Simulation summary

| compound | symmetry | case | functional | result |
|---|---|---|---|---|
| Ba6PtAs2 | P-1 | Pt-site Co (Co(Pt)), substituted fraction x = 1/4 | HSE06 | density of states within about 0.4 eV of the Fermi level 0.519 states/eV per atom |
| Lu4B3C4 | P2/m | - | HSE06 | density of states within about 0.4 eV of the Fermi level 0.153 states/eV per atom |
| CdZn4O5 | I-4 | - | SCAN | onset of strong absorption (10 per μm) 2.530 eV; reflectance at 589 nm 13.19 %; refractive index at 589 nm 2.051; extinction coefficient at 589 nm 0.378; refractive index at 193 nm 1.976; extinction coefficient at 193 nm 0.520 |
| Lu2SnCl2 | P-3m1 | - | optB88-vdW | elastic constant C33 34.03 GPa; elastic constant C44 11.57 GPa; Poisson's ratio (Hill average) 0.323 |